| Compound | System | Method | Remark | Initial-state O 1s core-level binding energy shift relative to the O average in the defect-free film [eV] | Initial-state ΔBE(O 1s) vs. the same atom without the defect [eV] |
|---|---|---|---|---|---|
| amorphous InGaZnO<sub>4</sub> generated with a cooling rate of 270 K/ps | O atom (bonded to 1 In, 1 Ga and 2 Zn; 3.71 Å from the defect) at interstitial H (charge -1; as a hydroxyl; nearest metals Zn at 2.6 Å, In at 2.6 Å, In at 2.7 Å, Ga at 3.0 Å and In at 3.4 Å) | r²SCAN | not checked against measurements; a learned potential made the glass; metals trap two of the electrons, and in HSE06 such forms are almost never as stable as charge +1; without the cell's charged background, about 0.2 eV higher per unit of positive charge; with the core hole its sign may differ | 0.21 | -0.36 |